First-principles data

Ce-substituted Zn$_{2}$SnO$_{4}$ (P$_{4122}$) (3.12% Zn-site substitution, [Ce] = 7.7×10²⁰ cm⁻³), charge-neutral periodic doping, site bonded to 4 oxygen atoms, cell fixed to the undoped r2SCAN lattice, no spin-orbit interaction by r²SCAN (remark: the same calculation in HSE06 missed its lab check; the relaxation didn't fully converge; the Fermi level is uncertain) -> E$_{F}$ − E$_{VBM}$ 3.016 eV, shift of the absorption edge to higher energy 1.005 eV
S-doped AlAs (F-43m, 6.25% of As sites substituted, 1.4×10²¹ cm⁻³), neutral dopants in a periodic supercell, undoped r2SCAN lattice parameters, without SOC by LAK on r2SCAN geometries (remark: the same calculation in HSE06 missed its lab check) -> E$_{F}$ − E$_{VBM}$ 2.652 eV, conduction-electron optical mass m$_{opt}$ 0.462 mₑ, bare plasma energy 2.02 eV